Q: What does r2SCAN+rVV10 give for the reaction Al* + 3 F* + 3 HCl(g) → Al vacancy + AlCl3(g) + 3 HF(g) at a top Al atom (originally bonded to 5 F) on amorphous form of AlF$_{3}$ (surface area of 1.39 nm² per cell) (remark: this method missed its lab check on which materials etch; one site of one small amorphous model)?
A: The overall reaction energy per atom removed is 5.06 eV.